Calculated properties

Li₂ZrP₂ in P3̄m1 by r²SCAN => ΔE_f -1.1 eV per atom
Y₄Ni₃Ge in Pmm2 by r²SCAN => bulk elastic modulus 80 GPa
NiPdSi₂ in Pmc2₁ by r2SCAN, intrinsic part, bands filled at 300 K => unconventional spin Hall conductivity (r²SCAN, spin polarisation along the spin flow) 96 ħ/e S/cm, spin Hall conductivity σ_SH from the r2SCAN meta-GGA 81 ħ/e S/cm
Sr2MgAl7 in P-4m2 by r²SCAN => minimum over directions of the phonon-limited resistivity ρ at 300 K (r2SCAN, with SOC correction if any) 12.04 uOhm cm